GFN1-xTB (tight binding) gives ordered Ga₀.₅Al₀.₅P (P3m1, No. 156) (ε_[11̄00] = +2%, uniaxial) an E(ε) − E(0) of 2.752 meV/atom and a uniaxial tensile stress (negative in compression) of 2.016 GPa.